Simulation summary

Crystal, Space group, Theory, net magnetic moment μ [μB/atom]
SrCoPdGe2, I-4m2, r²SCAN, 0.00
PbCe2Br8, C2/m, r²SCAN+rVV10, 0.00